Computed values

According to transition-state theory on r2SCAN+rVV10, pinacolborane adsorbed on bare ruthenium(0001) (A = 1.01 nm², P = 10 Pa) has a log10 of the equilibrium site occupancy (fraction of sites) by the intact molecule at 250 °C, neglecting reactions of -5.7.
At the harmonic transition-state theory on optB88-vdW//rev-vdW-DF2 level, CH$_2$CHCH$_2$* dissociation to CH$_2$CHCH* + H* at the (110) surface of molybdenum (remark: the same calculation in rev-vdW-DF2 missed its lab check on barriers) shows a log10 of the rate constant of the forward reaction in s⁻¹ at 200 °C of 9.1, a log10 of the rate constant of the forward reaction in s⁻¹ at 300 °C of 9.9, a log10 of the rate constant of the forward reaction in s⁻¹ at 400 °C of 10.5 and a log10 of the reverse rate constant in s⁻¹ at 300 °C, per site at unit coverages of 5.9.
At the PBEsol on r2SCAN+rVV10 geometries level, (0001)-oriented wurtzite AlN between short-circuited titanium-terminated TiN(111) electrodes (single-domain slab with 10 cation planes, TiN in the NaCl structure strained to fit it, atomically abrupt interfaces) (remark: not checked against measurements; sensitive to spin) shows an electric field in the film perpendicular to the interfaces (positive in the polarisation direction) of 1.4 MV/cm.
At the LAK on r2SCAN geometries level, a Ga atom (bonded to 4 O; 3.34 Å from the defect) at interstitial H (charge +1; as a hydroxyl; nearest metals In at 2.5 Å, In at 2.5 Å, Zn at 2.6 Å, In at 2.7 Å and In at 2.7 Å) in InGaZnO$_4$ (amorphous, low density, 4.75 g/cm³) (remark: such values missed their lab check; a learned potential made the glass) shows a NQCC C_Q for Ga-71 of -10.4 MHz.
According to DFT-PBEsol, the solute element In at the (111)-oriented free surface of Pd in Fm-3m, no. 225 (unreconstructed vicinal (557), A-type steps, 13.4 Å terraces, In substituting for a step-edge Pd atom, one per 8.2 Å of step length) (remark: converged only to about 0.04 eV) has a ΔΦ relative to the clean surface of -0.10 eV.
According to hybrid DFT (HSE06), a H–vacancy defect pair (H$_{i}$–V$_{C}$) in 3C-SiC (most stable configuration of each charge state) (remark: not checked against measurements) has a trap level E$_t$ − E$_v$ (+/0) of 2.07 eV, a ∂(ε(+1/0) − E$_{VBM}$)/∂P of 3 meV/GPa and a ∂(E$_{CBM}$ − ε(+1/0))/∂P of -5 meV/GPa.
According to hybrid DFT (HSE06), C on O's site next to interstitial F in α-quartz SiO2 in P3221 (charge 0, spin 1/2, about C1 symmetry, nucleus: O with 2 Si at 1.61 to 1.62 Å, 3.47 Å from the atom with the most spin) has a ¹⁷O principal hyperfine coupling constant (smallest in magnitude) of -1.41 MHz, an intermediate-magnitude principal value of the ¹⁷O hyperfine tensor of -1.45 MHz, a ¹⁷O principal hyperfine coupling constant (largest in magnitude) of -3.12 MHz and a core-polarization contribution to the ¹⁷O isotropic hyperfine coupling constant of 0.25 MHz.
According to HSE06-D3(BJ)//r2SCAN+rVV10, the reaction P (adatom) + Si (top layer) → P (top layer) + Si (adatom) (an adatom's exchange into the top layer) on clean Si$_{0.75}$Ge$_{0.25}$(001)-(2×1) strained to Si (−1.0%) (lateral cell area of 2.36 nm²) (remark: not checked against measurements; its electronic state is in doubt; one random arrangement of the alloy) has a Δ$_r$E of 0.36 eV and a ΔE to the best-site product found of 0.24 eV.
According to rev-vdW-DF2, I in place of one N atom 2.4 Å below the N-terminated ε-TaN(10-11) surface (remark: metastable, as the impurity lies over 1 eV lower away from the site) has a height of I relative to the top atomic plane of the clean surface of -2.22 Å, an off-centre displacement of the iodine atom of 0.27 Å, a minimum I–Ta interatomic distance of 2.43 Å, a minimum I–N interatomic distance of 2.75 Å, a partial charge on I from Bader analysis of -0.50 e and a maximum atomic displacement d$_{max}$ in the host of 0.61 Å.
According to HSE06 ΔSCF on r2SCAN+rVV10 geometries, a C atom (bonded to H, O and C, and to N of the surface) of intact adsorbed MeCHO on amorphous Si$_3$N$_4$ with areal densities of 4.3 × 10¹⁴ NH$_2$/cm² and 4.3 × 10¹⁴ NH/cm² (surface concentration Γ = 0.86 nm⁻²) (remark: not checked against measurements; one small patch, and a learned potential made the glass; the surface is metastable, as it has a lower form; at best metastable, as a reacted form is lower) has a core-level C 1s binding-energy shift (relative to C bonded to H, O and C in gaseous MeCHO) of -2.99 eV.
At the DFT (r2SCAN) level, the asymmetric 46.8° grain boundary (1 -12 8)/(14 -3 2) (Σ19) in fcc Cu shows a largest-hole radius (distance to nearest atomic nucleus) of 1.94 Å.
At the hybrid DFT (HSE06) level, Al at the Ti position (Al$_{Ti}$) in antiferrodistortive TiSrO$_3$ (charge 0, spin 1/2, about C1 symmetry, nucleus: Sr with 12 O at 2.65 to 2.86 Å, 2.79 Å from the atom with the most spin, mean of 2 alike) (remark: this charge is never the stable one; some of the distortion may be the host's own) shows a ⁸⁷Sr quadrupolar coupling constant C$_Q$ of 9.57 MHz, an asymmetry of the EFG tensor of 0.63, a spin density integrated over the atom's Voronoi cell of -0.002 electrons, an atomic s spin population ρ$_s$ (PAW sphere) of -0.002 electrons and a d-orbital spin population in the atom's PAW sphere of -0.002 electrons.